{"compound": "amorphous In-Ga oxide (In:Ga = 1:2)", "system": "O atom (neighbours Ga at 1.83 Å (which has 4 O), Ga at 1.89 Å (4 O), In at 2.16 Å (4 O)), defect-free, quenched sample 4, 1 eV broadening, energy scale calibrated to ZnO's measured peak", "method": "r2SCAN with a full core hole", "remark": "not checked against measurements; a learned potential made the glass", "O K-edge absorption cross section at the 1st of 3 peaks [Mb]": 1.23, "maximum cross-section σ_max of O K-edge absorption peak 2 of 3 [Mb]": 1.17, "O K-edge XAS peak height (absolute cross section, 3rd of 3 peaks) [Mb]": 0.41}
{"compound": "amorphous InGaZnO4 of low density (4.75 g/cm³)", "system": "O atom (neighbours Ga at 1.87 Å (which has 4 O), Ga at 1.89 Å (4 O), In at 2.13 Å (5 O)), defect-free, quenched sample 6, rearranged to a lower form, 1 eV broadening, energy scale calibrated to ZnO's measured peak", "method": "r2SCAN with half a core hole", "remark": "not checked against measurements; a learned potential made the glass", "O K-edge absorption cross section at the 1st of 2 peaks [Mb]": 1.29, "maximum cross-section σ_max of O K-edge absorption peak 2 of 2 [Mb]": 0.91}
{"compound": "amorphous phase of In-Ga-Zn-O with 2:3:1 cation stoichiometry", "system": "O atom (neighbours Ga at 1.85 Å (which has 4 O), Zn at 2.04 Å (5 O), In at 2.10 Å (5 O)), 1 eV broadening applied, energies calibrated with the experimental ZnO peak, for defect-free quenched realization 2 after reorganising to a lower-energy structure", "method": "r2SCAN with a full core hole", "remark": "not checked against measurements; a learned potential made the glass", "O K-edge absorption cross section at the 1st of 3 peaks [Mb]": 0.86, "maximum cross-section σ_max of O K-edge absorption peak 2 of 3 [Mb]": 0.74, "O K-edge XAS peak height (absolute cross section, 3rd of 3 peaks) [Mb]": 0.41}
{"compound": "non-crystalline In-Zn oxide of metal composition In:Zn = 1:2", "system": "O atom (neighbours Zn at 1.98 Å (which has 4 O), In at 2.18 Å (5 O), In at 2.23 Å (6 O), Zn at 2.24 Å (3 O); 3.2 Å from the defect) at an O vacancy (charge 0; the missing O was bonded to 3 Zn; nearest metals Zn at 1.5 Å, Zn at 1.7 Å, Zn at 1.7 Å, Zn at 2.9 Å and Zn at 3.2 Å), 1 eV broadening applied, energy calibrant: measured ZnO peak", "method": "r2SCAN with a full core hole", "remark": "not checked against measurements; a learned potential made the glass", "O K-edge absorption cross section at the 1st of 2 peaks [Mb]": 1.17, "maximum cross-section σ_max of O K-edge absorption peak 2 of 2 [Mb]": 0.44}
{"compound": "non-crystalline In-Ga oxide of metal composition In:Ga = 1:1", "system": "O atom (neighbours Ga at 1.92 Å (which has 5 O), In at 2.08 Å (5 O), In at 2.10 Å (5 O)), defect-free, melt-quenched sample 6, broadened by 1 eV, energy scale aligned to the experimental peak of ZnO", "method": "r2SCAN with half a core hole", "remark": "not checked against measurements; a learned potential made the glass", "O K-edge absorption cross section at the 1st of 2 peaks [Mb]": 0.95, "maximum cross-section σ_max of O K-edge absorption peak 2 of 2 [Mb]": 1.21}
{"compound": "non-crystalline Ga-Zn oxide of metal composition Ga:Zn = 5:1", "system": "O atom (neighbours Ga at 1.83 Å (which has 4 O), Ga at 1.89 Å (5 O), Ga at 1.98 Å (5 O)), 1 eV broadening applied, energies calibrated with the experimental ZnO peak, for defect-free quenched realization 1 after reorganising to a lower-energy structure", "method": "r2SCAN with a full core hole", "remark": "not checked against measurements; a learned potential made the glass", "O K-edge absorption cross section at the 1st of 3 peaks [Mb]": 1.07, "maximum cross-section σ_max of O K-edge absorption peak 2 of 3 [Mb]": 1.08, "O K-edge XAS peak height (absolute cross section, 3rd of 3 peaks) [Mb]": 0.86}
{"compound": "amorphous phase of In-Ga-Zn-O with 5:1:6 cation stoichiometry", "system": "O atom (neighbours Zn at 2.00 Å (which has 5 O), In at 2.11 Å (6 O), In at 2.15 Å (5 O), In at 2.28 Å (6 O)), defect-free, melt-quenched sample 5, broadened by 1 eV, energy scale aligned to the experimental peak of ZnO", "method": "r2SCAN with half a core hole", "remark": "not checked against measurements; a learned potential made the glass", "O K-edge absorption cross section at the 1st of 3 peaks [Mb]": 1.14, "maximum cross-section σ_max of O K-edge absorption peak 2 of 3 [Mb]": 0.84, "O K-edge XAS peak height (absolute cross section, 3rd of 3 peaks) [Mb]": 0.84}
{"compound": "amorphous phase of In-Ga-Zn-O with 1:4:1 cation stoichiometry", "system": "O atom (neighbours Ga at 1.80 Å (which has 4 O), Ga at 2.03 Å (3 O), In at 2.11 Å (5 O); 3.17 Å from the defect) at an O vacancy (charge 0; the missing O was bonded to 1 In and 3 Ga; nearest metals Ga at 1.5 Å, Ga at 2.0 Å, Ga at 2.4 Å, In at 2.5 Å and Ga at 3.2 Å), 1 eV broadening applied, energy calibrant: measured ZnO peak", "method": "r2SCAN with a full core hole", "remark": "not checked against measurements; a learned potential made the glass", "O K-edge absorption cross section at the 1st of 3 peaks [Mb]": 0.84, "maximum cross-section σ_max of O K-edge absorption peak 2 of 3 [Mb]": 1.05, "O K-edge XAS peak height (absolute cross section, 3rd of 3 peaks) [Mb]": 0.43}
{"compound": "non-crystalline In-Zn oxide of metal composition In:Zn = 5:1", "system": "O atom (neighbours In at 2.19 Å (which has 5 O), In at 2.22 Å (5 O), In at 2.23 Å (5 O), In at 2.44 Å (6 O)), defect-free, melt-quenched sample 4, broadened by 1 eV, energy scale aligned to the experimental peak of ZnO", "method": "r2SCAN with a full core hole", "remark": "not checked against measurements; a learned potential made the glass", "oxygen K-shell absorption cross-section σ at the spectrum's only peak [Mb]": 1.25}
{"compound": "amorphous In-Ga-Zn oxide (In:Ga:Zn = 3:2:1)", "system": "O atom (of a hydroxyl; neighbours In at 2.12 Å (which has 6 O), In at 2.26 Å (6 O); H at 0.976 Å; 0.98 Å from the defect) at interstitial H (charge +1; as a hydroxyl; nearest metals Ga at 2.5 Å, In at 2.6 Å, In at 2.7 Å, In at 2.8 Å and In at 2.8 Å), 1 eV broadening, energy scale calibrated to ZnO's measured peak", "method": "r2SCAN with half a core hole", "remark": "not checked against measurements; a learned potential made the glass", "O K-edge absorption cross section at the 1st of 3 peaks [Mb]": 0.94, "maximum cross-section σ_max of O K-edge absorption peak 2 of 3 [Mb]": 1.23, "O K-edge XAS peak height (absolute cross section, 3rd of 3 peaks) [Mb]": 0.49}
{"compound": "amorphous phase of In-Ga-Zn-O with 2:1:1 cation stoichiometry", "system": "O atom (neighbours Zn at 1.98 Å (which has 4 O), In at 2.11 Å (6 O), In at 2.18 Å (6 O), In at 2.19 Å (5 O); 2.28 Å from the defect) at an O vacancy (charge +2; the missing O was bonded to 3 In and 1 Zn; nearest metals In at 2.2 Å, In at 2.4 Å, In at 2.4 Å, Zn at 2.9 Å and Ga at 3.5 Å), 1 eV broadening applied, energy calibrant: measured ZnO peak", "method": "r2SCAN with half a core hole", "remark": "not checked against measurements; a learned potential made the glass; includes a lasting rearrangement of the glass", "O K-edge absorption cross section at the 1st of 2 peaks [Mb]": 1.30, "maximum cross-section σ_max of O K-edge absorption peak 2 of 2 [Mb]": 1.22}
{"compound": "non-crystalline In-Zn oxide of metal composition In:Zn = 1:1", "system": "O atom (neighbours Zn at 1.93 Å (which has 4 O), In at 2.03 Å (4 O), Zn at 2.05 Å (5 O), Zn at 2.08 Å (4 O); 2.42 Å from the defect) at an O vacancy (charge +2; the missing O was bonded to 2 In and 2 Zn; nearest metals In at 2.4 Å, In at 2.7 Å, Zn at 2.7 Å, Zn at 2.7 Å and Zn at 2.7 Å), 1 eV broadening applied, energy calibrant: measured ZnO peak", "method": "r2SCAN with a full core hole", "remark": "not checked against measurements; a learned potential made the glass", "O K-edge absorption cross section at the 1st of 2 peaks [Mb]": 1.05, "maximum cross-section σ_max of O K-edge absorption peak 2 of 2 [Mb]": 0.57}
{"compound": "amorphous Ga-Zn oxide (Ga:Zn = 1:1)", "system": "O atom (neighbours Ga at 1.89 Å (which has 5 O), Ga at 1.97 Å (4 O), Zn at 2.05 Å (4 O), Zn at 2.11 Å (4 O)), defect-free, quenched sample 7, 1 eV broadening, energy scale calibrated to ZnO's measured peak", "method": "LAK with a full core hole on r2SCAN geometries", "remark": "not checked against measurements; a learned potential made the glass", "O K-edge absorption cross section at the 1st of 2 peaks [Mb]": 1.00, "maximum cross-section σ_max of O K-edge absorption peak 2 of 2 [Mb]": 0.99}
{"compound": "amorphous form of Ga2O3", "system": "O atom (neighbours Ga at 1.82 Å (which has 5 O), Ga at 1.82 Å (4 O), Ga at 1.93 Å (5 O)), defect-free, melt-quenched sample 7, broadened by 1 eV, energy scale aligned to the experimental peak of ZnO", "method": "LAK with a full core hole on r2SCAN geometries", "remark": "not checked against measurements; a learned potential made the glass", "O K-edge absorption cross section at the 1st of 3 peaks [Mb]": 1.00, "maximum cross-section σ_max of O K-edge absorption peak 2 of 3 [Mb]": 0.82, "O K-edge XAS peak height (absolute cross section, 3rd of 3 peaks) [Mb]": 0.44}
{"compound": "non-crystalline Ga-Zn oxide of metal composition Ga:Zn = 1:2", "system": "O atom (neighbours Ga at 1.89 Å (which has 4 O), Ga at 1.90 Å (4 O), Zn at 1.97 Å (4 O)), defect-free, melt-quenched sample 5, broadened by 1 eV, energy scale aligned to the experimental peak of ZnO", "method": "LAK with a full core hole on r2SCAN geometries", "remark": "not checked against measurements; a learned potential made the glass", "O K-edge absorption cross section at the 1st of 2 peaks [Mb]": 1.16, "maximum cross-section σ_max of O K-edge absorption peak 2 of 2 [Mb]": 0.48}
{"compound": "amorphous phase of In-Ga-Zn-O with 1:1:2 cation stoichiometry", "system": "O atom (neighbours Zn at 1.85 Å (which has 3 O), Zn at 2.02 Å (4 O), Zn at 2.02 Å (4 O), In at 2.14 Å (5 O)), 1 eV broadening applied, energies calibrated with the experimental ZnO peak, for defect-free quenched realization 7 after reorganising to a lower-energy structure", "method": "LAK with a full core hole on r2SCAN geometries", "remark": "not checked against measurements; a learned potential made the glass", "O K-edge absorption cross section at the 1st of 2 peaks [Mb]": 1.00, "maximum cross-section σ_max of O K-edge absorption peak 2 of 2 [Mb]": 0.82}
{"compound": "amorphous phase of In-Ga-Zn-O with 5:1:3 cation stoichiometry", "system": "O atom (neighbours Ga at 1.85 Å (which has 4 O), In at 2.15 Å (6 O), In at 2.20 Å (5 O)), defect-free, melt-quenched sample 5, broadened by 1 eV, energy scale aligned to the experimental peak of ZnO", "method": "r2SCAN with a full core hole", "remark": "not checked against measurements; a learned potential made the glass", "O K-edge absorption cross section at the 1st of 2 peaks [Mb]": 0.92, "maximum cross-section σ_max of O K-edge absorption peak 2 of 2 [Mb]": 0.95}
{"compound": "non-crystalline Ga-Zn oxide of metal composition Ga:Zn = 2:1", "system": "O atom (neighbours Ga at 1.90 Å (which has 4 O), Ga at 1.91 Å (4 O), Ga at 1.93 Å (4 O); 2.78 Å from the defect) at an O vacancy (charge 0; the missing O was bonded to 2 Ga and 1 Zn; nearest metals Ga at 1.7 Å, Zn at 1.7 Å, Ga at 2.4 Å, Ga at 3.2 Å and Ga at 3.5 Å), 1 eV broadening applied, energy calibrant: measured ZnO peak", "method": "r2SCAN with half a core hole", "remark": "not checked against measurements; a learned potential made the glass", "O K-edge absorption cross section at the 1st of 2 peaks [Mb]": 1.28, "maximum cross-section σ_max of O K-edge absorption peak 2 of 2 [Mb]": 1.10}
{"compound": "amorphous phase of In-Ga-Zn-O with 2:1:3 cation stoichiometry", "system": "O atom (neighbours Ga at 1.89 Å (which has 4 O), Zn at 2.07 Å (5 O), Zn at 2.09 Å (4 O), In at 2.20 Å (6 O)), defect-free, melt-quenched sample 5, broadened by 1 eV, energy scale aligned to the experimental peak of ZnO", "method": "LAK with a full core hole on r2SCAN geometries", "remark": "not checked against measurements; a learned potential made the glass", "O K-edge absorption cross section at the 1st of 2 peaks [Mb]": 1.15, "maximum cross-section σ_max of O K-edge absorption peak 2 of 2 [Mb]": 0.93}
{"compound": "amorphous In-Ga-Zn oxide (In:Ga:Zn = 1:1:4)", "system": "O atom (neighbours Ga at 1.90 Å (which has 4 O), Zn at 2.03 Å (4 O), Zn at 2.14 Å (4 O), In at 2.17 Å (4 O)), defect-free, quenched sample 6, 1 eV broadening, energy scale calibrated to ZnO's measured peak", "method": "r2SCAN with a full core hole", "remark": "not checked against measurements; a learned potential made the glass", "O K-edge absorption cross section at the 1st of 3 peaks [Mb]": 1.31, "maximum cross-section σ_max of O K-edge absorption peak 2 of 3 [Mb]": 0.89, "O K-edge XAS peak height (absolute cross section, 3rd of 3 peaks) [Mb]": 0.41}
{"compound": "amorphous In-Ga oxide (In:Ga = 2:1)", "system": "O atom (neighbours Ga at 1.93 Å (which has 4 O), In at 2.10 Å (6 O), In at 2.17 Å (6 O), In at 2.34 Å (7 O)), defect-free, quenched sample 4, 1 eV broadening, energy scale calibrated to ZnO's measured peak", "method": "r2SCAN with a full core hole", "remark": "not checked against measurements; a learned potential made the glass", "O K-edge absorption cross section at the 1st of 2 peaks [Mb]": 1.27, "maximum cross-section σ_max of O K-edge absorption peak 2 of 2 [Mb]": 1.13}
{"compound": "amorphous phase of In-Ga-Zn-O with 1:3:2 cation stoichiometry", "system": "O atom (neighbours Ga at 1.89 Å (which has 4 O), Zn at 1.93 Å (3 O), Ga at 1.96 Å (5 O); 2.99 Å from the defect) at an O vacancy (charge 0; the missing O was bonded to 2 Ga and 1 Zn; nearest metals Ga at 1.5 Å, Ga at 1.6 Å, Zn at 1.9 Å, Ga at 3.5 Å and Zn at 3.5 Å), 1 eV broadening applied, energy calibrant: measured ZnO peak", "method": "r2SCAN with half a core hole", "remark": "not checked against measurements; a learned potential made the glass", "O K-edge absorption cross section at the 1st of 5 peaks [Mb]": 0.35, "maximum cross-section σ_max of O K-edge absorption peak 2 of 5 [Mb]": 1.18, "O K-edge XAS peak height (absolute cross section, 3rd of 5 peaks) [Mb]": 1.27, "O K-edge XAS peak cross-section (peak 4 of 5) [Mb]": 0.95, "O K-edge XAS peak cross-section (peak 5 of 5) [Mb]": 0.51}
{"compound": "amorphous In-Ga oxide (In:Ga = 1:5)", "system": "O atom (neighbours Ga at 1.88 Å (which has 4 O), Ga at 1.88 Å (4 O), Ga at 1.94 Å (4 O)), defect-free, quenched sample 5, 1 eV broadening, energy scale calibrated to ZnO's measured peak", "method": "r2SCAN with half a core hole", "remark": "not checked against measurements; a learned potential made the glass", "O K-edge absorption cross section at the 1st of 3 peaks [Mb]": 1.05, "maximum cross-section σ_max of O K-edge absorption peak 2 of 3 [Mb]": 1.25, "O K-edge XAS peak height (absolute cross section, 3rd of 3 peaks) [Mb]": 0.68}
{"compound": "amorphous phase of In-Ga-Zn-O with 10:1:1 cation stoichiometry", "system": "O atom (neighbours In at 2.15 Å (which has 5 O), In at 2.23 Å (5 O), In at 2.29 Å (6 O), In at 2.33 Å (5 O)), defect-free, melt-quenched sample 6, broadened by 1 eV, energy scale aligned to the experimental peak of ZnO", "method": "LAK with a full core hole on r2SCAN geometries", "remark": "not checked against measurements; a learned potential made the glass", "O K-edge absorption cross section at the 1st of 2 peaks [Mb]": 1.17, "maximum cross-section σ_max of O K-edge absorption peak 2 of 2 [Mb]": 0.89}
{"compound": "non-crystalline In-Ga oxide of metal composition In:Ga = 3:1", "system": "O atom (neighbours In at 2.11 Å (which has 6 O), In at 2.12 Å (6 O), In at 2.14 Å (6 O), In at 2.34 Å (6 O)), defect-free, melt-quenched sample 3, broadened by 1 eV, energy scale aligned to the experimental peak of ZnO", "method": "r2SCAN with half a core hole", "remark": "not checked against measurements; a learned potential made the glass", "O K-edge absorption cross section at the 1st of 3 peaks [Mb]": 1.03, "maximum cross-section σ_max of O K-edge absorption peak 2 of 3 [Mb]": 0.81, "O K-edge XAS peak height (absolute cross section, 3rd of 3 peaks) [Mb]": 1.13}
{"compound": "amorphous phase of In-Ga-Zn-O with 1:3:6 cation stoichiometry", "system": "O atom (neighbours Ga at 1.94 Å (which has 5 O), Zn at 2.04 Å (4 O), Zn at 2.19 Å (4 O), Zn at 2.22 Å (5 O)), defect-free, melt-quenched sample 5, broadened by 1 eV, energy scale aligned to the experimental peak of ZnO", "method": "r2SCAN with half a core hole", "remark": "not checked against measurements; a learned potential made the glass", "O K-edge absorption cross section at the 1st of 3 peaks [Mb]": 1.35, "maximum cross-section σ_max of O K-edge absorption peak 2 of 3 [Mb]": 0.95, "O K-edge XAS peak height (absolute cross section, 3rd of 3 peaks) [Mb]": 0.55}
{"compound": "amorphous In-Zn oxide (In:Zn = 1:5)", "system": "O atom (neighbours Zn at 1.88 Å (which has 3 O), Zn at 2.03 Å (4 O), Zn at 2.03 Å (5 O), In at 2.15 Å (6 O)), defect-free, quenched sample 6, 1 eV broadening, energy scale calibrated to ZnO's measured peak", "method": "r2SCAN with a full core hole", "remark": "not checked against measurements; a learned potential made the glass", "O K-edge absorption cross section at the 1st of 3 peaks [Mb]": 0.82, "maximum cross-section σ_max of O K-edge absorption peak 2 of 3 [Mb]": 0.80, "O K-edge XAS peak height (absolute cross section, 3rd of 3 peaks) [Mb]": 0.55}
{"compound": "amorphous Ga-Zn oxide (Ga:Zn = 1:5)", "system": "O atom (neighbours Ga at 1.85 Å (which has 4 O), Zn at 1.98 Å (4 O), Zn at 1.98 Å (4 O), Zn at 2.33 Å (5 O)), defect-free, quenched sample 7, 1 eV broadening, energy scale calibrated to ZnO's measured peak", "method": "r2SCAN with a full core hole", "remark": "not checked against measurements; a learned potential made the glass", "O K-edge absorption cross section at the 1st of 2 peaks [Mb]": 1.13, "maximum cross-section σ_max of O K-edge absorption peak 2 of 2 [Mb]": 0.39}
{"compound": "amorphous form of In2O3", "system": "O atom (neighbours In at 2.11 Å (which has 5 O), In at 2.18 Å (5 O), In at 2.27 Å (6 O), In at 2.27 Å (6 O); 2.71 Å from the defect) at an O vacancy (charge 0; the missing O was bonded to 4 In; nearest metals In at 2.0 Å, In at 2.1 Å, In at 2.3 Å, In at 2.8 Å and In at 3.4 Å), 1 eV broadening applied, energy calibrant: measured ZnO peak", "method": "LAK with a full core hole on r2SCAN geometries", "remark": "not checked against measurements; a learned potential made the glass; the structure isn't a minimum in HSE06; it may ionize in a larger cell", "O K-edge absorption cross section at the 1st of 2 peaks [Mb]": 1.25, "maximum cross-section σ_max of O K-edge absorption peak 2 of 2 [Mb]": 0.68}
{"compound": "amorphous phase of In-Ga-Zn-O with 1:2:1 cation stoichiometry", "system": "O atom (neighbours Ga at 1.84 Å (which has 4 O), Zn at 2.01 Å (4 O), In at 2.11 Å (6 O), In at 2.59 Å (7 O)), defect-free, melt-quenched sample 7, broadened by 1 eV, energy scale aligned to the experimental peak of ZnO", "method": "LAK with a full core hole on r2SCAN geometries", "remark": "not checked against measurements; a learned potential made the glass", "O K-edge absorption cross section at the 1st of 2 peaks [Mb]": 1.15, "maximum cross-section σ_max of O K-edge absorption peak 2 of 2 [Mb]": 0.93}